{"formula": "clean GaP(110)", "case": "reaction Mg(C5H5)2(g) → MgC5H5* + C5H5* (dissociative adsorption; MgC5H5 goes to the P atom and C5H5 to the Ga atom) at two bonded surface atoms (bare Ga and bare P), 1.25 nm² cell", "xc": "transition-state theory on HSE06-D3(BJ)//r2SCAN+rVV10", "remark": "r2SCAN+rVV10 missed its lab check on barriers", "log10 k (s⁻¹) for barrier crossing from the adsorbed state, 400 °C": 3.1, "log10 k (s⁻¹) for barrier crossing from the adsorbed state, 550 °C": 4.9, "log10 k (s⁻¹) for barrier crossing from the adsorbed state, 700 °C": 6.1}
{"formula": "hydroxylated α-Al2O3(0001), with 15.3 bridging OH per nm²", "case": "reaction OH* + N2H4 → NHNH2* + H2O (surface group's replacement), 1.37 nm² cell", "xc": "transition-state theory on rev-vdW-DF2//r2SCAN+rVV10", "remark": "not checked against measurements; a higher saddle may lie on the way; the product isn't quite the equation's; the products lie above the transition state", "log10 k for the surface reaction of the adsorbed reactant (k in s⁻¹, 100 °C)": -22.7, "log10 k for the surface reaction of the adsorbed reactant (k in s⁻¹, 200 °C)": -15.0, "log10 k for the surface reaction of the adsorbed reactant (k in s⁻¹, 300 °C)": -10.0, "log10 k for the surface reaction of the adsorbed reactant (k in s⁻¹, 400 °C)": -6.5}
{"formula": "Si(100)-(2×1), with one H on each dimer atom", "case": "etch step (*O)(*Si)(*SiH)SiH + HCl(g) → (*O)(*SiH)SiHCl + *SiH (HCl breaking the Si-Si back bond; O inserted in one of its back bonds), 1.18 nm² cell", "xc": "transition-state theory on HSE06-D3(BJ)//r2SCAN+rVV10", "remark": "r2SCAN+rVV10 missed its lab check on barriers", "log₁₀ of the surface reaction rate constant k (s⁻¹) from the adsorbed state at 25 °C": -16.8, "log₁₀ of the surface reaction rate constant k (s⁻¹) from the adsorbed state at 250 °C": -4.4, "log₁₀ of the surface reaction rate constant k (s⁻¹) from the adsorbed state at 600 °C": 2.2}
{"formula": "α-cristobalite SiO2(101) with 4.9 single silanols per nm²", "case": "reaction O-H* + SnBr4 → O-SnBr3* + HBr (first ligand exchange), 1.63 nm² cell", "xc": "transition-state theory on rev-vdW-DF2//r2SCAN+rVV10", "remark": "r2SCAN+rVV10 missed its lab check on barriers; the products lie above the transition state", "log10 k for the surface reaction of the adsorbed reactant (k in s⁻¹, 300 °C)": 5.5, "log10 k for the surface reaction of the adsorbed reactant (k in s⁻¹, 400 °C)": 6.4}
{"formula": "clean (0001) surface of Ru", "case": "reaction Ru(EtCp)2 → Ru(EtCp)* + EtCp* (dissociative adsorption), surface cell area 1.01 nm²", "xc": "transition-state theory on rev-vdW-DF2//r2SCAN+rVV10", "remark": "r2SCAN+rVV10 missed its lab check on barriers; a higher saddle may lie on the way; crowded by its periodic images; the saddle covers only a later part of the step", "log10 k_int (k_int in s⁻¹, from an intermediate) at 100 °C": 7.8, "log10 k_int (k_int in s⁻¹, from an intermediate) at 200 °C": 8.9, "log10 k_int (k_int in s⁻¹, from an intermediate) at 300 °C": 9.7, "log10 k_int (k_int in s⁻¹, from an intermediate) at 400 °C": 10.2}
{"formula": "otherwise H-covered InN(000-1)", "case": "reaction C2H5* + H* → C2H6(g) (recombinative desorption) at two neighbouring top atoms (N-C2H5 and N-H), H on three top atoms in four, 1.30 nm² cell", "xc": "transition-state theory on RPBE//r2SCAN+rVV10", "remark": "r2SCAN+rVV10 missed its lab check on barriers; a spin crossing wasn't calculated; its electronic state is in doubt", "decadic logarithm of the kinetic constant for passing over the barrier, k in s⁻¹, at 400 °C": -9.2, "decadic logarithm of the kinetic constant for passing over the barrier, k in s⁻¹, at 550 °C": -4.7, "decadic logarithm of the kinetic constant for passing over the barrier, k in s⁻¹, at 700 °C": -1.5}
{"formula": "clean (111) surface of Al", "case": "reaction W(CO)5* → W(CO)4* + CO* (further dissociation; following W(CO)6 → W(CO)5* + CO*; the grafted W is bonded to three Al of the surface), surface cell area 1.10 nm²", "xc": "transition-state theory on rev-vdW-DF2//r2SCAN+rVV10", "remark": "not checked against measurements", "decadic logarithm of the kinetic constant for passing over the barrier, k in s⁻¹, at 100 °C": 5.8, "decadic logarithm of the kinetic constant for passing over the barrier, k in s⁻¹, at 200 °C": 7.4, "decadic logarithm of the kinetic constant for passing over the barrier, k in s⁻¹, at 300 °C": 8.4, "decadic logarithm of the kinetic constant for passing over the barrier, k in s⁻¹, at 400 °C": 9.1}
{"formula": "amorphous Si3N4 with NH2 and NH surface densities of 4.3 and 4.3 nm⁻²", "case": "etch step (*N)3Si(OH) + H2O(g) + H2O(g) → (*N)2Si(OH)2 + *NH + H2O(g) (H2O breaking the Si-N back bond, with a second H2O as the proton's relay), Si site, starting coordination 1 O (1.65 Å) + 3 N (1.74, 1.75, 1.77 Å), rupture of the 1.75 Å bond, lateral cell area 1.16 nm²", "xc": "transition-state theory on RPBE//r2SCAN+rVV10", "remark": "r2SCAN+rVV10 missed its lab check on barriers; a lower path may exist; its edge-sharing tetrahedra may be unusually reactive; one patch of a glass that a learned potential made; one site of one small amorphous model; the surface is metastable, as it has a lower form", "log₁₀ of the surface reaction rate constant k (s⁻¹) from the adsorbed state at 25 °C": -38.8, "log₁₀ of the surface reaction rate constant k (s⁻¹) from the adsorbed state at 250 °C": -17.7}
{"formula": "BaF2(111)", "case": "ligand transfer F* + BCl3 → Cl* + BFCl2, which hands Cl to a top Ba atom (originally bonded to 7 F), 1.48 nm² cell", "xc": "transition-state theory on r2SCAN+rVV10", "remark": "this method missed its lab check on barriers; a lower path may exist; the products lie above the transition state; the saddle may be that of another motion", "log10 k (k in s⁻¹) at 150 °C, starting from the adsorbed state": 7.3, "log10 k (k in s⁻¹) at 250 °C, starting from the adsorbed state": 8.4, "log10 k (k in s⁻¹) at 350 °C, starting from the adsorbed state": 9.2}
{"formula": "hydroxylated rutile SnO2(110), with 4.7 terminal OH and 4.7 bridging OH per nm²", "case": "reaction OH* + EtOH → OEt* + H2O (surface group's replacement), 1.29 nm² cell", "xc": "transition-state theory on ωB97M-V//r2SCAN+rVV10", "remark": "not checked against measurements; a lower path may exist; sensitive to the slab's thickness", "log10 k (s⁻¹) for barrier crossing from the adsorbed state, 100 °C": -0.2, "log10 k (s⁻¹) for barrier crossing from the adsorbed state, 200 °C": 2.6, "log10 k (s⁻¹) for barrier crossing from the adsorbed state, 300 °C": 4.5, "log10 k (s⁻¹) for barrier crossing from the adsorbed state, 400 °C": 5.8}
{"formula": "slab of Ge(100)-(2×1) with one OH and one H bonded to every dimer, OH lining one side of the row and H the other", "case": "etch step (*Ge)2(*GeH)Ge(OH) + H2O(g) + H2O(g) → (*Ge)(*GeH)Ge(OH)2 + *GeH + H2O(g) (H2O breaking the Ge-Ge back bond, with a second H2O as the proton's relay), reacting Ge with initial Ge–O 1.80 Å and Ge–Ge 2.44, 2.45, 2.52 Å, 2.45 Å bond cleaved, 1.28 nm² supercell", "xc": "transition-state theory on HSE06-D3(BJ)//r2SCAN+rVV10 with a ωB97M-V cluster correction", "remark": "r2SCAN+rVV10 missed its lab check on barriers", "log₁₀ of the surface reaction rate constant k (s⁻¹) from the adsorbed state at 25 °C": -23.7, "log₁₀ of the surface reaction rate constant k (s⁻¹) from the adsorbed state at 250 °C": -8.6, "log₁₀ of the surface reaction rate constant k (s⁻¹) from the adsorbed state at 600 °C": -0.5}
{"formula": "otherwise clean GaN(10-10) at ε_∥ = −1.5%", "case": "reaction H* + H* → H2(g) (recombinative desorption) at two bonded surface atoms (Ga-H and N-H), surface cell area 1.28 nm²", "xc": "transition-state theory on HSE06-D3(BJ)//r2SCAN+rVV10", "remark": "r2SCAN+rVV10 missed its lab check on barriers", "decadic logarithm of the kinetic constant for passing over the barrier, k in s⁻¹, at 700 °C": 0.7, "decadic logarithm of the kinetic constant for passing over the barrier, k in s⁻¹, at 900 °C": 2.9, "decadic logarithm of the kinetic constant for passing over the barrier, k in s⁻¹, at 1100 °C": 4.4}
{"formula": "anatase TiO2(001) with a terminal hydroxyl coverage of 4.7 OH/nm²", "case": "reaction O-H* + O-TiF3* → (O)2TiF2* + HF (later ligand exchange; following O-H* + TiF4 → O-TiF3* + HF; the grafted Ti is bonded to one O and one OH of the surface), surface cell area 1.28 nm²", "xc": "transition-state theory on ωB97M-V//r2SCAN+rVV10", "remark": "r2SCAN+rVV10 missed its lab check on barriers; the products lie above the transition state", "decadic logarithm of the kinetic constant for passing over the barrier, k in s⁻¹, at 100 °C": 4.5, "decadic logarithm of the kinetic constant for passing over the barrier, k in s⁻¹, at 200 °C": 6.3, "decadic logarithm of the kinetic constant for passing over the barrier, k in s⁻¹, at 300 °C": 7.5, "decadic logarithm of the kinetic constant for passing over the barrier, k in s⁻¹, at 400 °C": 8.3}
{"formula": "4H-SiC(0001), with one OH on each top Si atom", "case": "reaction O-H* + AlMe3 → O-AlMe2* + CH4 (first ligand exchange), 0.98 nm² cell", "xc": "transition-state theory on rev-vdW-DF2//r2SCAN+rVV10", "remark": "r2SCAN+rVV10 missed its lab check on barriers; a lower path may exist; on the hexagonally stacked one of this polytype's two terraces", "log10 k for the surface reaction of the adsorbed reactant (k in s⁻¹, 300 °C)": 9.5, "log10 k for the surface reaction of the adsorbed reactant (k in s⁻¹, 400 °C)": 9.9}
{"formula": "AlOF in amorphous form", "case": "ligand transfer F* + AlCl2(CH3) → Cl* + AlFCl(CH3), which hands Cl to a top Al atom (originally bonded to 4 F and 2 O), surface unit cell of 1.39 nm²", "xc": "transition-state theory on ωB97M-V//r2SCAN+rVV10", "remark": "r2SCAN+rVV10 missed its lab check on barriers; a lower path may exist; one site of one small amorphous model; the barrier may be largely the molecule's release from another site; the products lie above the transition state; the starting site has a lower form", "log10 k (k in s⁻¹) at 150 °C, starting from the adsorbed state": -4.3, "log10 k (k in s⁻¹) at 250 °C, starting from the adsorbed state": -1.3, "log10 k (k in s⁻¹) at 350 °C, starting from the adsorbed state": 0.7}
{"formula": "clean (0001) surface of Ti", "case": "reaction CoCp(CO)2 → Co(C5H5)(CO)* + CO* (dissociative adsorption), surface cell area 1.19 nm²", "xc": "transition-state theory on r2SCAN+rVV10", "remark": "this method missed its lab check on barriers; may bind too weakly, as it quenches the slab's magnetism in r2SCAN+rVV10; r2SCAN+rVV10's magnetism here may be an artefact", "log10 k (s⁻¹) for barrier crossing from the adsorbed state, 100 °C": 3.2, "log10 k (s⁻¹) for barrier crossing from the adsorbed state, 200 °C": 5.3, "log10 k (s⁻¹) for barrier crossing from the adsorbed state, 300 °C": 6.6, "log10 k (s⁻¹) for barrier crossing from the adsorbed state, 400 °C": 7.6}